Calculated properties

The band of the bend of SiH bonded to three Si (4 modes per cell) at the reacting site after the step Si-H* + RuCp2 → Si-Ru(C5H5)* + CpH on Si(100)-(2×1), with one H on each dimer atom (1.2 nm² cell) was studied in rev-vdW-DF2 (remark: the product may have lower forms), where its harmonic wavenumber (intensity-weighted mean) equals 604 cm-1.
The band of the skeletal bend at Si bonded to C and three O (mixed with the antisymmetric Si-O stretch of O bonded to C and Si; one mode per cell) at the reacting site after the step O-H* + Si(nPr)(OMe)3 → O-Si(nPr)(OMe)2* + MeOH on a-SiO₂ terminated by OH at an areal density of 4.1 nm⁻² (cell area 1.5 nm²) was studied in rev-vdW-DF2 (remark: such values missed their lab check in r2SCAN+rVV10; one small patch, and a learned potential made the glass; the product may have lower forms), where its harmonic wavenumber equals 806 cm-1.